DFT results

We ran DFT (PBEsol) on Ga1 Ru4 Sc5 (P4/mmm) and found that its D(E) averaged from about 0.4 eV below to about 0.4 eV above E$_F$ is 0.714 states/eV per atom. We ran HSE06 hybrid DFT on Ni$_{\mathrm{Co}}$ in Co1 Ga5 U1 (P4/mmm) (1-in-4 replacement) and found that its D(E) averaged from about 0.4 eV below to about 0.4 eV above E$_F$ is 0.442 states/eV per atom. When a neutral Sb-on-Ga antisite in Ni5Ga2Sb (I4/mmm) (32-atom cell) is calculated with r²SCAN+SOC, the D(E) averaged from about 0.4 eV below to about 0.4 eV above E$_F$ is 0.509 states/eV per atom. We ran DFT (PBEsol) on Ag$_{\mathrm{Mg}}^{0}$ in Ag5 Mg1 Zn2 (I4/mcm) (32 atoms per supercell) and found that its D(E) averaged from about 0.4 eV below to about 0.4 eV above E$_F$ is 0.266 states/eV per atom. We ran r²SCAN+rVV10 on Ta$_{\mathrm{V}}$ (6-fold site) in Mo2 S1 Te7 V2 (P3m1) (1-in-6 replacement) and found that its D(E) averaged from about 0.4 eV below to about 0.4 eV above E$_F$ is 0.345 states/eV per atom, its spin polarization ratio near the Fermi energy is 23.01 %, its net magnetic moment of the simulation cell (spin only) is 6.142 μB and its largest local spin magnetic moment μ$_{spin}$ is 1.524 μB. When Bi substituting for Sn (next to 1 Ge and 3 Sn) in Sn3Ge7Si2 (P3m1) (1 in 9) is calculated with DFT-LDA, the D(E) averaged from about 0.4 eV below to about 0.4 eV above E$_F$ is 0.222 states/eV per atom. We ran HSE06 hybrid DFT on a neutral Ba vacancy (next to 3 N) in Ba6PN2 (P-1) (36-atom cell) and found that its D(E) averaged from about 0.4 eV below to about 0.4 eV above E$_F$ is 0.330 states/eV per atom. We ran r2SCAN meta-GGA on W$_{\mathrm{Nb}}$ in Nb1 Sc2 Si2 (P4/mbm) (1-in-6 replacement) and found that its D(E) averaged from about 0.4 eV below to about 0.4 eV above E$_F$ is 0.720 states/eV per atom. When Ge$_{\mathrm{Ti}}^{0}$ (next to 4 Ge and 1 Si) in Ge1 Si1 Ti2 V2 (P4mm) (24 atoms per supercell) is calculated with r2SCAN meta-GGA, the D(E) averaged from about 0.4 eV below to about 0.4 eV above E$_F$ is 0.608 states/eV per atom. When V$_{\mathrm{La}}^{0}$ (11-fold site) in Ag1 Ga2 La2 (C2/m) (30 atoms per supercell) is calculated with r2SCAN meta-GGA, the D(E) averaged from about 0.4 eV below to about 0.4 eV above E$_F$ is 0.736 states/eV per atom. We ran DFT (PBEsol) on V$_{\mathrm{Ni}}^{0}$ in Fe3 Ni1 Zr2 (P6$_3$/mmc) (36 atoms per supercell) (remark: doubtful) and found that its D(E) averaged from about 0.4 eV below to about 0.4 eV above E$_F$ is 1.034 states/eV per atom, its net magnetic moment of the simulation cell (spin only) is 0.000 μB and its largest local spin magnetic moment μ$_{spin}$ is 1.500 μB. We ran r2SCAN meta-GGA on AlB2-type magnesium diboride and found that its D(E) averaged from about 0.4 eV below to about 0.4 eV above E$_F$ is 0.213 states/eV per atom. We ran DFT (PBEsol) on Pt$_{\mathrm{Cu}}$ (9-fold site) in Cu4 Ge2 Zr3 (P31m) (1-in-12 replacement) and found that its D(E) averaged from about 0.4 eV below to about 0.4 eV above E$_F$ is 0.417 states/eV per atom. We ran rVV10 on a neutral O interstitial in LaGeI (P-3m1) (24-atom cell) and found that its D(E) averaged from about 0.4 eV below to about 0.4 eV above E$_F$ is 0.285 states/eV per atom. We ran r2SCAN meta-GGA on P$_{\mathrm{i}}^{0}$ in La5 P1 Se4 (I4/mmm) (30 atoms per supercell) and found that its D(E) averaged from about 0.4 eV below to about 0.4 eV above E$_F$ is 0.405 states/eV per atom. We ran r2SCAN meta-GGA on Pt$_{\mathrm{Pd}}$ in Ca1 Ga4 Ni1 Pd2 (R$\bar{3}$m) (1-in-8 replacement) and found that its D(E) averaged from about 0.4 eV below to about 0.4 eV above E$_F$ is 0.370 states/eV per atom. When Sr$_{\mathrm{In}}^{0}$ in In1 Pd4 Sr1 (F$\bar{4}$3m) (24 atoms per supercell) is calculated with BEEF-vdW, the D(E) averaged from about 0.4 eV below to about 0.4 eV above E$_F$ is 0.466 states/eV per atom. When Nb substituting for V in C15 TaV2 (Fd-3m) (1 in 16) is calculated with WC, the D(E) averaged from about 0.4 eV below to about 0.4 eV above E$_F$ is 1.255 states/eV per atom. When Fe1 Mn1 O6 Sr2 (P4/mmm) is calculated with DFT (PBEsol), the D(E) averaged from about 0.4 eV below to about 0.4 eV above E$_F$ is 0.346 states/eV per atom, the spin polarization ratio near the Fermi energy is 34.85 % and the largest local spin magnetic moment μ$_{spin}$ is 2.716 μB. We ran DFT-LDA on Sb$_{\mathrm{Nb}}$ in WC-type niobium mononitride (1-in-18 replacement) and found that its D(E) averaged from about 0.4 eV below to about 0.4 eV above E$_F$ is 0.108 states/eV per atom. When Ca$_{\mathrm{Y}}$ in hexagonal Y$_3$Ge$_5$ (P$\bar{6}$2c) (1-in-12 replacement) is calculated with HSE06 hybrid DFT, the D(E) averaged from about 0.4 eV below to about 0.4 eV above E$_F$ is 0.274 states/eV per atom. When ordered Zr$_{0.5}$Ti$_{0.5}$Te$_2$ (P2/m) is calculated with r²SCAN+rVV10, the D(E) averaged from about 0.4 eV below to about 0.4 eV above E$_F$ is 0.391 states/eV per atom. When Al$_{\mathrm{Sn}}$ (next to 11 Ag and 1 Sn) in Ag8 Sn3 (C2/m) (1-in-9 replacement) is calculated with vdW-DF, the D(E) averaged from about 0.4 eV below to about 0.4 eV above E$_F$ is 0.295 states/eV per atom. We ran HSE06 hybrid DFT on Rh$_{\mathrm{Ti}}^{0}$ in Rh9 Ti2 Zn1 (P4/mmm) (48 atoms per supercell) and found that its D(E) averaged from about 0.4 eV below to about 0.4 eV above E$_F$ is 0.589 states/eV per atom. We ran HSE12 on Hf$_{\mathrm{V}}$ (next to 3 Ge and 7 Si) in Ge3 Mo2 Si5 V2 (Amm2) (1-in-6 replacement) and found that its D(E) averaged from about 0.4 eV below to about 0.4 eV above E$_F$ is 0.227 states/eV per atom. When Hf$_{\mathrm{V}}$ (8-fold site) in Ru5 V3 (Pbam) (1-in-12 replacement) is calculated with HSE06 hybrid DFT, the D(E) averaged from about 0.4 eV below to about 0.4 eV above E$_F$ is 0.342 states/eV per atom. When Zr$_{\mathrm{Pd}}^{0}$ (site 2 of 2) in Pd3 Zr1 (I4/mmm) (32 atoms per supercell) is calculated with HSE12, the D(E) averaged from about 0.4 eV below to about 0.4 eV above E$_F$ is 0.277 states/eV per atom. When LaYRh2Ge4 (C2/m) is calculated with vdW-DF3-opt2, the D(E) averaged from about 0.4 eV below to about 0.4 eV above E$_F$ is 0.442 states/eV per atom. We ran DFT (PBEsol) on Ba2 Cu2 Rh1 (R$\bar{3}$m) and found that its D(E) averaged from about 0.4 eV below to about 0.4 eV above E$_F$ is 0.823 states/eV per atom. When a neutral Mo vacancy (site 1 of 6) in TiNbMo14 (Cmmm) (32-atom cell) is calculated with r2SCAN meta-GGA, the D(E) averaged from about 0.4 eV below to about 0.4 eV above E$_F$ is 0.653 states/eV per atom. When Ge substituting for Al in cubic Laves phase LaAl2 (Fd-3m) (1 in 16) is calculated with r²SCAN+D3(BJ), the D(E) averaged from about 0.4 eV below to about 0.4 eV above E$_F$ is 0.538 states/eV per atom. We ran r2SCAN meta-GGA on corundum-type vanadium(III) oxide and found that its D(E) averaged from about 0.4 eV below to about 0.4 eV above E$_F$ is 0.479 states/eV per atom, its spin polarization ratio near the Fermi energy is 99.14 % and its largest local spin magnetic moment μ$_{spin}$ is 1.660 μB. In the lab, it shows an ordered moment of 1.2 μB (for V).